DFT results

When a B atom (in BH2; bonded to 2 H, and to O and 3 Ru of the surface) of reacted BH3 (split into BH2 (on O and Ru) and H (on Ru)) on Ru(0001), with a quarter layer of O in hcp hollows (2×2) (coverage 0.99 per nm²) is calculated with PBEsol ΔSCF on r2SCAN+rVV10 geometries (remark: not checked against measurements; other products may be lower), the XPS chemical shift of B 1s vs. B bonded to 3 H in BH₃(g) (adsorbate-free surface work function added) is -3.03 eV.